* tetragonal NbMo4Pt2Ru (No. 115): MACE-MPA-0 (machine-learned potential) G_Hill 75.78 GPa, E_Hill 206.1 GPa, C11 405.5 GPa, C12 172.9 GPa, C13 160.2 GPa, C33 410.1 GPa